{"formula": "β-gallium(III) oxide", "sg": "C2/m", "case": "vanadium incorporated on the Ga sublattice, on the 4i site with 6 O neighbours at a mean 2.00 Å", "xc": "DFT (r2SCAN)", "Bader charge of the V atom (defect charge +2) [e]": 2.39, "Bader charge of the V atom (defect charge +1) [e]": 2.23, "Bader charge of the V atom (defect charge 0) [e]": 1.96}
{"formula": "a-GaZnO (Ga:Zn = 1:1)", "case": "Zn atom (neighbours O at 1.95, 2.05 and 2.15 Å; H at 1.56 Å; nearest metal Ga at 3.05 Å; 1.56 Å from the defect) at an O vacancy holding two H (charge 0; as two H on metals; the missing O was bonded to 2 Ga and 2 Zn; nearest metals Ga at 1.9 Å, Zn at 2.3 Å, Zn at 2.7 Å, Zn at 3.0 Å and Ga at 3.0 Å)", "xc": "DFT (r2SCAN)", "remark": "such values missed their lab check; a learned potential made the glass", "quadrupole coupling C_Q of ⁶⁷Zn [MHz]": 30.6, "field-gradient asymmetry η": 0.77}